Calculated properties

We ran r2SCAN on Ba$_4$HfRu$_3$O$_{12}$ (barium hafnium ruthenium oxide) (No. 166) and found that its m$_e$* in the ab plane is 3.3 m_e and its effective mass of electrons along the crystallographic c axis is 15 m_e.
We ran r2SCAN on Sm$_5$Nb$_2$O$_{12}$ (samarium niobium oxide) (No. 12) and found that its m$_e$*[010] is 2.7 m_e and its effective mass of electrons along the crystallographic c axis is 4.4 m_e.
When TlAlF$_4$ (thallium aluminum fluoride) (No. 123) is calculated with r2SCAN, the m$_e$* in the ab plane is 0.41 m_e and the effective mass of electrons along the crystallographic c axis is 2.2 m_e.
We ran r2SCAN on Tl2AgBiF6 (C2/m) and found that its electron effective mass m* along a direction tilted 11° from the reciprocal axis a* is 0.66 m_e, its m$_e$*[010] is 0.99 m_e and its electron effective mass at 11° from the c axis is 3.3 m_e.